Calculated properties

amorphous GaZnO_x (Ga/Zn = 1/2), Zn atom (with a share of the trapped electrons; neighbours O at 1.98, 2.12 and 2.34 Å; nearest metal Zn at 2.40 Å; 3.78 Å from the defect) at interstitial H (charge -1; as a hydroxyl; nearest metals Ga at 2.4 Å, Ga at 2.5 Å, Zn at 2.8 Å, Ga at 2.8 Å and Zn at 3.3 Å)
functional: HSE06 on r2SCAN geometries
remark: such values missed their lab check; a learned potential made the glass; it may ionize in a larger cell; metals trap two of the electrons, and in HSE06 such forms are almost never as stable as charge +1; includes a lasting rearrangement of the glass
electric quadrupole interaction constant C_Q(⁶⁷Zn): -31.7 MHz
quadrupolar asymmetry parameter ηQ: 0.65